DFT results

Compound  Space group  Case  Theory  Remark  Energy of substitution [eV]
Cd2HgS5Zn2  R3m  gallium substituting for zinc (GaZn) (site 2 of 2), sublattice concentration 1/8  r2SCAN+D3(BJ)  doubtful: it includes the strain energy of another functional's geometry  1.4
CNb2  P-3m1  tantalum substituting for niobium (TaNb), sublattice concentration 1/18  PBE  -  -0.1
B2Co3Ni  Cmmm  iron substituting for cobalt (FeCo) (site 3 of 3), sublattice concentration 1/18  PBEsol  -  -0.2
Hg3S2Te  P3m1  manganese substituting for mercury (MnHg) (next to 3 S and 1 Te), sublattice concentration 1/12  r2SCAN+rVV10  -  -1.4
CaMg2Bi2  P-3m1  Li substituting for Mg, 1 in 12  r2SCAN  -  0.2
GeSi  Pmma  arsenic substituting for germanium (AsGe) (next to 2 Ge and 2 Si), sublattice concentration 1/16  PBE  -  0.5
CdHgMgS3  P3m1  indium substituting for mercury (InHg), sublattice concentration 1/4  PBE+D3(BJ)  doubtful: it includes the strain energy of another functional's geometry  -0.2
CoAgAl2  P4/mmm  Zn substituting for Al, 1 in 16  r2SCAN  -  0.6
4H-CSi  -  gallium substituting for silicon (GaSi) (site 1 of 2), sublattice concentration 1/16  r2SCAN+D3(BJ)-ATM  -  2.6
SSeV  P6_3mc  phosphorus substituting for sulfur (P_S), sublattice concentration 1/8  MACE-MPA-0 (machine-learned potential)  doubtful: it includes the strain energy of another functional's geometry  1.2
MgSnO2  Pm  Ga substituting for Mg (site 2 of 3), 1 in 6  PBE+D3(BJ)  -  3.3
Pb3S2Se  I4/mmm  iodine substituting for sulfur (IS), sublattice concentration 1/10  rev-vdW-DF2  -  0.5
F2INaO2  Cmcm  mercury substituting for sodium (HgNa), sublattice concentration 1/4  WC  doubtful: it includes the strain energy of another functional's geometry  4.6
Pd2Si  I4/mmm  cadmium substituting for palladium (CdPd), 1-in-16 doping, with +1.5% equibiaxial strain parallel to (001)  PBEsol  -  2.1
Al6TaTi  P4/mmm  tin substituting for aluminum (SnAl) (next to 8 Al, 2 Ta and 2 Ti), sublattice concentration 1/24  revTPSS  doubtful: it includes the strain energy of another functional's geometry  0.4
In2N4ScY  R-3m  oxygen substituting for nitrogen (ON) (next to 3 In and 3 Sc), sublattice concentration 1/16  PBE  -  -1.9
BaGaMg14  Amm2  silver substituting for magnesium (AgMg) (site 1 of 7), sublattice concentration 1/28  SevenNet-l3i5 (machine-learned potential)  -  -0.3
NiCuAl2  P2/m  Si substituting for Al (next to 6 Al, 2 Cu and 4 Ni), 1 in 16  MACE-MPA-0 (machine-learned potential)  -  0.2
MoN2Ti  P-6  indium substituting for molybdenum (InMo) (site 1 of 3), sublattice concentration 1/9  r2SCAN  -  3.3
As6B5Ga  Cm  germanium substituting for arsenic (GeAs) (site 5 of 6), sublattice concentration 1/18  r2SCAN  -  0.7
AlAsGaN  Pmm2  carbon substituting for nitrogen (CN), sublattice concentration 1/8  PET-OMat-S (machine-learned potential)  -  1.8
Ga2NP  R3m  carbon substituting for nitrogen (CN), sublattice concentration 1/7  rSCAN  doubtful: it includes the strain energy of another functional's geometry  1.5
C1b CoMnSb  -  nickel substituting for cobalt (NiCo), sublattice concentration 1/8  PBE  -  -0.3
GaIn3Se2Te2  P3m1  arsenic substituting for selenium (AsSe) (next to 3 Ga), sublattice concentration 1/8  PBE+D3(BJ)  -  1.0
CuPt-ordered In2PAs  R3m  Si substituting for In (next to 3 As and 1 P), 1 in 14  PBE+D3  doubtful: it includes the strain energy of another functional's geometry  0.4
ClRb  R-3m  selenium substituting for chlorine (SeCl), 1-in-16 doping, with +1% equibiaxial strain parallel to (111)  PET-OMat-S (machine-learned potential)  -  3.2
CdZnS2  R3m  Ga substituting for Zn (site 2 of 2), 1 in 8  MACE-MPA-0 (machine-learned potential)  -  0.7
Al2GaSiSr  P-3m1  indium substituting for gallium (InGa), sublattice concentration 1/8  PBE  -  0.4
PdTe2  Pa-3  Pt substituting for Pd, 1 in 8  PBEsol  -  0.1
B3CoMo3  Cmcm  palladium substituting for cobalt (PdCo), sublattice concentration 1/6  r2SCAN  -  1.2
O3W  P-42_1m  vanadium substituting for tungsten, sublattice concentration 1/8  WC  doubtful: it includes the strain energy of another functional's geometry  1.6
BRh  P6_3/mmc  carbon substituting for boron (CB), sublattice concentration 1/16  MACE-MPA-0 (machine-learned potential)  -  2.3